First-principles data

Q: What does GGA-PBE give for a (010) thin film of TaW (t_film ≈ 12 Å, surface ∥ parent {110}_cubic, outermost Ta → Nb)?
A: The avg. NN distance r_NN is 2.758 Å, the thickness between the outermost atoms is 9.268 Å and the first-neighbor distance from a substitutional site to the film's host atoms is 2.801 Å.

Q: What does GGA-PBEsol give for Zn₃SnTe₄ (space group Pm3̄m, #221)?
A: The K_0 is 59 GPa.

Task: estimate the SCAN result for ZnGeO₃ (space group Cm, #8) (remark: doubtful).
Answer: density of states N(E) averaged over approximately E_F ± 0.4 eV 0.023 states/eV per atom

Q: What does r2SCAN+rVV10 give for a free-standing 2D crystal of beta-CdH₂O₂ (3L)?
A: The thickness between the outermost atoms is 13.33 Å and the mean interlayer d-spacing is 4.586 Å.

Task: estimate the BLYP result for a neutral Si vacancy in FeB-type LaSi (space group Pnma) (32-atom cell).
Answer: density of states N(E) averaged over approximately E_F ± 0.4 eV 0.879 states/eV per atom

Task: estimate the r²SCAN result for Si substituting for N (site 2 of 3) in GaAl5N6 (space group P31m) (1 in 18).
Answer: lattice constant a 5.474 Å, lattice constant c 5.122 Å, average distance from the impurity site to the 4 nearest atoms 2.249 Å and change in average atomic volume 4.911 %

Q: What does GGA-PBEsol give for ordered NiGe₀.₅Si₀.₅(100) surface (space group P2₁, #4) (9.2 Å thick)?
A: The E_surf is 0.77 J/m2.

Q: What does PBE+D3(BJ) give for Se-site As (AsSe) (next to 3 Sn) in NbSn₂S₄Se₂ (space group P3m1, #156) (1/8 substitution)?
A: The density of states N(E) averaged over approximately E_F ± 0.4 eV is 0.297 states/eV per atom.

Q: What does revTPSS give for BaSrTiVO₆ (space group Pmmm, #47)?
A: The density of states N(E) averaged over approximately E_F ± 0.4 eV is 0.222 states/eV per atom and the spin polarization around the Fermi energy is 82.90 %.

Q: What does PBE0@PBE give for Rb substituting for K in KBiF6 (space group Ia-3) (1 in 4) (remark: doubtful)?
A: The calculated largest spacing between adjacent energy levels near the Fermi level is 5.799 eV.

Q: What does HSE give for the (110) surface of SrCa (space group P4/mmm) (17.3 Å film)?
A: The work function Φ is 2.58 eV.

Task: estimate the GGA-PBEsol result for SnGe₄SeTe₄(112̄0) surface (space group R3m, #160) (6.3 Å thick).
Answer: calculated lowest direct band-gap energy E_dir 0.444 eV

Q: What does HSE give for a free-standing 2D crystal of rhombohedral CrBr₃ (thickness 1 layer)?
A: The ionisation energy is 7.51 eV.

Task: estimate the DFT-LDA result for a neutral O vacancy (VO) (next to 3 Sn) in HfSnO₄ (space group P2₁/m, #11) (24-atom supercell).
Answer: calculated largest spacing between adjacent energy levels near the Fermi level 1.398 eV and calculated occupied-unoccupied gap 1.398 eV

Task: estimate the GGA-PBEsol result for SrMg₂Bi₂(112̄0) surface (space group P3̄m1, #164) (4.8 Å thick).
Answer: CBM depth below vacuum 3.17 eV

Task: estimate the GGA-PBE result for Zn₂Sn₃O₈ (space group P6₃mc, #186).
Answer: heat of formation -1.47 eV atom⁻¹

Q: What does GGA-PBE give for ordered Ge₀.₅Si₀.₅O₂ (space group C222₁, #20)?
A: The K_0 is 20 GPa.

Q: What does GGA-PBEsol give for a (100) film of TiNbO4 (about 10 Å thick ({110} on the underlying tetragonal axes), with Se for the outermost O)?
A: The density of states N(E) averaged over approximately E_F ± 0.2 eV is 0.517 states/eV per atom, the spin polarization around the Fermi energy is 19.22 % and the max. atomic spin moment m_s is 0.539 μB.

Q: What does GGA-PBEsol give for a neutral Sn-on-Ge antisite (SnGe) in ordered Sn₀.₇₅Ge₀.₂₅ (space group P4̄m2, #115) (32-atom simulation cell, -1.6% equibiaxial strain parallel to (001))?
A: The density of states N(E) averaged over approximately E_F ± 0.4 eV is 0.093 states/eV per atom.

Task: estimate the GGA-PBE result for a (110) thin film of YScInN₃ (about 10 Å thick, with aluminum in place of the outermost yttrium).
Answer: CBM depth below vacuum 3.92 eV

Task: estimate the GGA-PBE result for Mg₂AuAgZn₂ (space group P6̄m2, #187).
Answer: density of states N(E) averaged over approximately E_F ± 0.4 eV 0.260 states/eV per atom

Task: estimate the r²SCAN result for Au₄Cu(101̄1) surface (space group R3̄m, #166) (5.0 Å thick).
Answer: work function Φ 5.15 eV

Q: What does r²SCAN give for HfZrTi2Si8 (space group Cm)?
A: The average bond length from Hf to its 10 closest atoms is 2.790 Å and the average bond length from Zr to its 10 closest atoms is 2.793 Å.

Task: estimate the GGA-PBE result for the (110) surface of HfZr2N3 (space group I4/mmm) (6.9 Å film).
Answer: E_surf 1.40 J/m2